Computed values

Ta3Mo (space group Imma), (110) surface, 7.9 Å film
functional: BEEF-vdW
remark: doubtful: it includes the strain energy of another functional's geometry
surface energy: 2.9 J/m2

CrCo (space group Pmma), (001) surface, 17.2 Å film
functional: MACE-MPA-0 (machine-learned potential)
surface energy: 2.6 J/m2